DFT results

Q: What does ωB97X-D3(BJ) give for gaseous AlH3(C2H4)⁻ (doublet, anion of: (ethylene)trihydridoaluminium)?
A: The zero-point energy is 1.882 eV.

Task: estimate the LAK on r2SCAN geometries result for an O atom (bonded to 1 In and 2 Ga; 3.52 Å from the defect) at interstitial H (charge -1; as H on metal; nearest metals Ga at 1.5 Å and In at 3.3 Å) in amorphous InGaZnO4 of low density (4.75 g/cm³) (remark: such values missed their lab check; a learned potential made the glass; usually not the lowest form at this charge).
Answer: electric quadrupole coupling constant C_Q of the O-17 nucleus 4.97 MHz

Q: What does rev-vdW-DF2 give for the reaction Ru(C6H6)(chd)* → Ru(C6H6)* + chd* on Ru(0001) precovered with 7.5 O per nm² (1.59 nm² cell, chd: 1,3-cyclohexadiene) (remark: this method missed its lab check on clean surfaces' barriers)?
A: The forward barrier Ea,fwd, referenced to the adsorbed reactant is 3.64 eV and the ETS relative to the gas-phase reactant is 2.22 eV.

Task: estimate the CCSD(T)//ωB97X-D3(BJ) result for gaseous Se(vinyl) (name: vinylselenium) (remark: not checked against measurements; a ground state's spin is unsure).
Answer: adiabatic ionization energy (rearranged cation) 8.45 eV